When the reaction PhCOOH → C7H5O2* + H* (PhCOOH = benzoic acid) on amorphous Si3N4 with 4.3×10¹⁴ cm⁻² NH2 and 4.3×10¹⁴ cm⁻² NH (simulation cell cross-section 1.16 nm²) is calculated with ωB97M-V//r2SCAN+rVV10 (remark: not checked against measurements; its edge-sharing tetrahedra may be unusually reactive; one patch of a glass that a learned potential made; the slab has a lower form), the energy change of reaction from isolated reactants to adsorbed products is -1.37 eV. When the gas-phase dissociative electron attachment e⁻ + Ru(MeCp)(dmpd) → Ru(dmpd)⁻ + MeCp (dmpd: 2,4-dimethylpentadienyl) is calculated with PBE0-D3(BJ)//ωB97X-D3(BJ) (remark: not checked against measurements), the thermodynamic threshold (T = 0 K) is 4.65 eV. When the reaction 1/2 H2(g) → H(surface) on Cu(100) + 7.9 H/nm² (adsorbed on the bare surface) (1.01 nm^2 surface supercell) is calculated with RPBE//r2SCAN+rVV10 (remark: r2SCAN+rVV10 missed its lab check; a rebuilt layer, which a real surface needn't reach), the average reaction energy from zero to this coverage is -0.04 eV and the average reaction energy from 3.9 per nm² to this coverage is -0.09 eV. When an O atom (bonded to 4 Zn; 3.81 Å from the defect) at interstitial H (charge +1; as a hydroxyl; nearest metals Zn at 2.3 Å, Zn at 2.4 Å, Zn at 2.4 Å, In at 2.5 Å and Zn at 2.6 Å) in amorphous 1:1:4 indium-gallium-zinc oxide is calculated with HSE06 on r2SCAN geometries (remark: such values missed their lab check; a learned potential made the glass; includes a lasting rearrangement of the glass), the ¹⁷O NMR quadrupolar coupling parameter C_Q is -2.51 MHz. We ran PBEsol + Landauer transport on the contact between the (0001) faces of hexagonal close-packed rhenium and hexagonal close-packed ruthenium (from bottom to top, strain no more than 1%, close-packed rows aligned) (remark: the same calculation in r2SCAN missed its lab check; an idealized interface; may not be converged) and found that its area-normalized resistance is 0.411 fΩ m², its mean electron reflectance for upward incidence from the lower Re is 39.0 %, its R̄ (incident from top Ru) is 40.9 % and its Landauer conductance per unit area is 0.9718 ×10¹⁵ S/m². We ran transition-state theory on HSE06-D3(BJ)//r2SCAN+rVV10 (no better than guessing on published processes) on the initial uptake of MoCl5 after the inhibitor aniline (100 Pa; a layer with a one-molecule gap in each cell wherever it stays) on Cu2O(100) model of Cu native oxide with 5.6 bridging OH nm⁻² compared with amorphous SiO2 with 4.1 OH nm⁻² (precursor pressure of 10 Pa) (remark: r2SCAN+rVV10 missed its lab check on sticking probabilities; first steps on ideal surfaces, not a film's selectivity; one patch of a glass that a learned potential made; the slab has a lower form; this approach missed its lab check on selectivity; uptake on SiO2 may be too low; uptake on oxidised Cu is rough) and found that its log10 of the uptake rate ratio, surface-oxidized Cu versus SiO2, 250 °C is 0.3, its log10 of the uptake rate ratio, surface-oxidized Cu versus SiO2, 400 °C is 0.9 and its log10 of the uptake rate ratio, surface-oxidized Cu versus SiO2, 550 °C is 0.9. We ran HSE06 on r2SCAN geometries on an O atom (bonded to 1 Ga and 2 Zn; 3.30 Å from the defect) at interstitial H (charge -1; as a hydroxyl; nearest metals Ga at 2.5 Å, In at 2.6 Å, Zn at 2.8 Å, In at 3.0 Å and In at 3.1 Å) in low-density a-InGaZnO4 (ρ = 5.24 g/cm³) (remark: such values missed their lab check; a learned potential made the glass; metals trap two of the electrons, and in HSE06 such forms are almost never as stable as charge +1) and found that its ¹⁷O NMR quadrupolar coupling parameter C_Q is 5.05 MHz. When the hydrogen–palladium complex (H_{i}–Pd_{Si}) in diamond cubic Si [Fd-3m] (charge 0, C1 symmetry, local vibrational mode: the 2nd highest of 2, mainly a stretch of Si-H) is calculated with r2SCAN (remark: less sure, as it changed much in a smaller cell), the harmonic frequency shift on replacing the defect's hydrogen with deuterium is -278.6 1/cm, the harmonic frequency ratio r = ω(H)/ω(D) for deuterium substitution of the defect's hydrogen is 1.376 and the ²⁸Si→³⁰Si isotope shift of the harmonic frequency for one Si atom 1.71 Å from the defect's H is -1.5 1/cm. When an N atom (in C12H34N4Zr; bonded to H, 2 C and Zr; donating an H bond to O) of reacted Zr(NEtMe)4 (turned into C12H34N4Zr (with H2 from the slab, on O)) on α-cristobalite SiO2(101) with 4.9 Q³ silanols/nm² (θ = 0.61 nm⁻²) is calculated with HSE06 ΔSCF on r2SCAN+rVV10 geometries (remark: not checked against measurements; other products may be lower), the N 1s CLS vs. N bonded to 2 C and Zr in gaseous tetrakis(ethylmethylamido)zirconium(IV) is 2.34 eV. When H3PO4-induced rupture of the Zn–O bond of Zn(OH)(H2O)2–OZn(OH)(H2O)2 in aqueous medium (cluster representing an oxide of In, Ga, Zn or Sn, like IGZO or ITO) (microsolvated by 3 extra waters, 1 mol/L etchant, metal binds the entering ligand first) is calculated with LC-ωPBE-D3(BJ)/SMD//B3LYP-D4 (remark: this method missed its lab check; the metal has fewer neighbors than in many solids, so may react far more easily than its film; the metal may hold too few waters; ωB97M-V's barriers on metals are below measured ones; forms with a further bridge, which can be much lower, were left out), the free energy of activation ΔG_act (25 °C, max. rise from reactants or any prior minimum) is 23.6 kJ mol⁻¹ and the log10 of the Eyring rate constant per bond (s⁻¹) at 25 °C and 1 M etchant is 8.7. We ran transition-state theory on rev-vdW-DF2//r2SCAN+rVV10 on the reaction Hf(NMe2)4 → C8H23HfN4* + H* (by C-H scission; Hf(NMe2)4 = tetrakis(dimethylamido)hafnium) at a full inhibitor layer of butanal (bound by butanal → C4H7O* + ½ H2; 4.0 per nm²) on clean tungsten (110) surface (cell footprint 1.48 nm², gas pressure set to 10 Pa) (remark: not checked against measurements; an unconfirmed saddle; with estimated vibrations) and found that its Arrhenius activation energy at 250 °C, relative to the adsorbed state is 1.23 eV, its base-10 logarithm of the unimolecular rate constant from the adsorbed state in s⁻¹ at 250 °C is -3.3 and its log10 of the probability of reaction per gas-surface collision at 250 °C is -18.0. When a Ga atom (bonded to 4 O at 1.83 to 1.92 Å) (the lower in coupling of 2 such) in amorphous Ga-Zn oxide (Ga:Zn = 2:1) (defect-free, quenched sample 1) is calculated with LAK on r2SCAN geometries (remark: such values missed their lab check; a learned potential made the glass), the nuclear quadrupole coupling constant C_Q of ⁷¹Ga is 14.2 MHz.